Computed values

## ordered GaTe₀.₂₅Se₀.₂₅S₀.₅, sheet, uniaxial ε = -0.75% along the shortest lattice translation
CHGNet 0.3.0 (machine-learned potential) results
energy relative to the unstrained structure: 0.167 meV/atom
in-plane uniaxial stress (+ tensile, − compressive): -0.240 N/m

## cubic Sr$_3$CdO$_4$ (space group Pm-3m, No. 221)
DFT-HSE06 results
average volume per atom: 16.1 Å³/atom

## NpN (space group Fm-3m)
DFT-r2SCAN results
remark: doubtful
polycrystalline longitudinal elastic wave velocity v$_l$: 4.216 km s⁻¹
transverse elastic wave velocity in the polycrystal: 1.909 km s⁻¹
elastic-constant Debye temperature T$_D$: 258.6 K

## orthorhombic HgBrI (space group Cmc2$_1$, No. 36), pressurized to 1 GPa
vdW-DF-C09 results
remark: doubtful
average volume per atom: 30.4 Å³/atom

## trigonal NaLiNb$_2$S$_4$ (space group P-3m1, No. 164)
r²SCAN+D3(BJ) results
minimum optical phonon frequency ω$_{min}$ at the Γ point (imaginary modes negative): 61.42 cm⁻¹
direction-averaged optical dielectric constant: 11.04
static refractive index n(0) averaged over directions: 3.323

## tetragonal magnesium zirconium trioxide (space group P4mm, No. 99)
rev-vdW-DF2 results
E$_{form}$: -2.99 eV/atom

## Zr2SOH2Br2 (space group Pm)
r²SCAN+rVV10 results
hole effective mass (harmonic mean over directions): 1.023 m0
median ħω of optical transitions: 5.976 eV

## Sr3GeO (space group Pnma), at 4 GPa
DFT-HSE06 results
remark: doubtful: the k-mesh, or the interpolation on it, may be too coarse
strong optical absorption onset E$_{onset}$ at 10 μm⁻¹: 1.081 eV
reflectivity at 589 nm: 33.82 %
refractive index at 589 nm: 3.458
extinction coefficient κ (λ = 589 nm): 1.012

## trigonal PtCu$_2$ (space group P-3m1, No. 164)
LAK results
E$_{form}$: -0.14 eV/atom

## monoclinic Al$_7$N$_2$P$_2$As$_3$ (space group Cm, No. 8)
N12 results
remark: doubtful: it includes the strain energy of another functional's geometry
E$_{form}$: -0.42 eV/atom

## In2HfSiO7 (space group Cm), -0.8% uniaxial strain along [001]
GW (G0W0 from HSE06) results
computed energy band gap: 5.23 eV

## hexagonal CaLa$_2$HfO$_6$ (space group P-6m2, No. 187)
DFT (LDA) results
remark: doubtful: the gap is so narrow that the bands may be inverted
average electron effective mass: 0.76 m0